Nb3Hf2Ti3Si8 (space group Pmm2, no. 25) was studied in PET-OMat-S (machine-learned potential), where its minimum optical phonon frequency ω_min at the Γ point (imaginary modes negative) equals -83.55 cm⁻¹. Cr3Nb2WN6 (space group Cmmm) was studied in PBEsol, where its V/N equals 9.6 Å^3/atom.